At the DFT-r2SCAN level, B2 YbIr shows a C11 of 174 GPa, a C12 of 116 GPa and a C44 of 65.8 GPa. According to r2SCAN+rVV10, Pd₃CrTe₈ (C2/m, No. 12) has an absolute value of the spin moment μ_S at the Cr site (SOC included) of 3.02 μ_B.